Simulation summary

PrRu₂Si₂ (I4/mmm) | DFT-r2SCAN | bulk elastic modulus 136 GPa
MgSiO₃ post-perovskite, N replacing O (N_O) | the study of a defect (r²SCAN, against HSE06's band edges) | defect formation energy for a midgap Fermi level, minimized over the allowed atomic chemical potentials 1.43 eV
NaMg₄Ta₄WRu₂ (P4/mmm) | DFT-PBEsol | magnetic moment per atom 0.00 μ_B/atom
Bi₂WO₆ (Aea2), N replacing O (N_O) | r²SCAN, against HSE06's band edges | classical carrier capture barrier ΔE_b 0.49 eV | photon energy at the acceptor emission maximum 1.27 eV
Tl2HgSiS4 (I-42m) | DFT-r2SCAN | magnetic moment per atom 0.00 μ_B/atom
Zr₂AlSi (Amm2), (001) face | DFT-r2SCAN | specific surface energy 1.89 J m-2
NbRhPd₂ (I4/mmm) | DFT-r2SCAN | shear elastic modulus 97 GPa | Young modulus 256 GPa
NaTa₄Ni₂₀Cu₄Te₄ (I4/mmm) | r²SCAN+rVV10 | magnetic moment per atom 0.00 μ_B/atom